Simulation summary

Within GGA-PBEsol, the (110) facet of Zr<sub>2</sub>MoAu (space group P4/mmm) (7.2 Å thick) is found to have a work function of 4.23 eV.

A (010) film of VHf3NbC5 (about 9 Å thick (on the ordered crystal's own axes), with Ta for the outermost Nb) was studied in HSE06 hybrid DFT, where its work function equals 3.74 eV.

Within r2SCAN meta-GGA, the (110) facet of Ru<sub>2</sub>NiCu (space group P4/mmm) (7.2 Å thick) is found to have a work function of 4.91 eV.

Within r2SCAN meta-GGA, the (100) surface of VFe2Pt2 (space group C2/m) (8.9 Å film) (remark: doubtful) is found to have a work function of 4.31 eV.

A (110) film of PdCu4Zn5 (about 8 Å thick, with Cd for the outermost Zn) was studied in SG4, where its work function equals 4.26 eV.

A thin film exposing the (0001) face of Nb<sub>4</sub>W<sub>3</sub> (around 13 Å thick, {111} surface in the parent cubic setting, substitutional V on the outermost W sites) was studied in GGA-PBEsol, where its work function equals 4.05 eV.

The (11-20) facet of Mg<sub>2</sub>YPd<sub>4</sub>Al (space group R-3m) (11.3 Å thick) was studied in HSE06 hybrid DFT, where its work function equals 3.88 eV.

The (11-20) facet of Ba<sub>5</sub>Sr<sub>2</sub> (space group R-3m) (10.2 Å thick) was studied in BEEF-vdW, where its work function equals 2.61 eV.

The (100) facet of SrMg<sub>2</sub>PtIn (space group I4mm) (13.1 Å thick) was studied in WC, where its work function equals 3.34 eV.

The (100) facet of RhPtNi<sub>2</sub> (space group I-4m2) (7.3 Å thick) was studied in GGA-PBEsol, where its work function equals 5.27 eV.

Within r²SCAN+SOC, the (10-11) facet of Ta<sub>12</sub>Cr (space group R-3m) (9.2 Å thick) is found to have a work function of 4.12 eV.

Within EV93, the (110) facet of HfZrRuCo (space group F-43m) (4.5 Å thick) is found to have a work function of 3.41 eV.

A thin film exposing the (100) face of Mg<sub>3</sub>Si<sub>2</sub> (thickness of about 8 Å, with substitution of the outermost Mg by Li) was studied in r2SCAN meta-GGA, where its work function equals 3.63 eV.

The (110) facet of TaMnCo<sub>2</sub> (space group Fm-3m) (8.3 Å thick) was studied in r2SCAN meta-GGA, where its work function equals 4.75 eV.

The (100) facet of Nb<sub>2</sub>IrSi<sub>2</sub> (space group P4/mbm) (9.2 Å thick) was studied in r²SCAN+SOC, where its work function equals 4.30 eV.

The (001) facet of PtSeTe (space group P2<sub>1</sub>/m) (13.6 Å thick) was studied in DFT-LDA, where its work function equals 5.06 eV.

Within GGA-PBEsol, the (100) facet of La<sub>4</sub>In<sub>2</sub>O (space group I4/mmm) (7.3 Å thick) is found to have a work function of 2.75 eV.

Within HSE06 hybrid DFT, a sheet of Zr2NbSe6 is found to have a work function of 5.14 eV.

The (101) facet of MoCr<sub>8</sub> (space group I4/mmm) (5.4 Å thick) was studied in DFT-LDA, where its work function equals 3.92 eV.

The (0001) facet of V<sub>2</sub>WMo<sub>2</sub> (space group R-3m) (17.7 Å thick) was studied in HSE06 hybrid DFT, where its work function equals 3.85 eV.

The (001) facet of Cs<sub>4</sub>CaF<sub>5</sub> (space group I4/m) (9.0 Å thick) was studied in GGA-PBEsol, where its work function equals 1.77 eV.

Within GGA-PBEsol, a (100) film of YTi2Ir2 (about 8 Å thick (on the ordered crystal's own axes), with Pt for the outermost Ir) is found to have a work function of 3.88 eV.

The (1 0 0) surface plane of Bi<sub>2</sub>CuY (space group P4/nmm, tetragonal) (9.0 Å slab) was studied in HSE06 hybrid DFT, where its work function equals 3.93 eV.

Within DFT-LDA, the (110) surface of NbAu4Ag (space group P4/mmm) (4.1 Å film) is found to have a work function of 5.06 eV.

The (100) facet of TiNiGeSi (space group Pmn2<sub>1</sub>) (3.8 Å thick) was studied in r2SCAN meta-GGA, where its work function equals 4.63 eV.

Within GGA-PBEsol, the (0001) facet of VRh<sub>3</sub> (space group P6<sub>3</sub>/mmc) (10.7 Å thick) is found to have a work function of 5.12 eV.

Within GGA-PBEsol, the (10-11) facet of CuAl<sub>4</sub> (space group R-3m) (7.3 Å thick) is found to have a work function of 4.25 eV.

The (110) facet of B2 LuCd (7.7 Å thick) was studied in rev-vdW-DF2, where its work function equals 3.92 eV.

A thin film exposing the (100) face of Ba<sub>2</sub>TaAs<sub>3</sub> (≈13-Å-thick layer with the outermost As substituted by Sb, indices in the ordered crystal's lattice basis) was studied in r2SCAN meta-GGA, where its work function equals 2.61 eV.

A thin film exposing the (100) face of BaFeSi<sub>3</sub> (≈8-Å-thick layer with the outermost Fe substituted by Ni, indices in the ordered crystal's lattice basis) was studied in HSE06 hybrid DFT, where its work function equals 3.33 eV.

The (100) facet of BaIrPdIn<sub>2</sub> (space group P4/nmm) (4.7 Å thick) was studied in DFT-LDA, where its work function equals 2.60 eV.

Within optPBE-vdW, the (001) surface of CaNiGa2 (space group Cmcm) (6.9 Å film) is found to have a work function of 4.02 eV.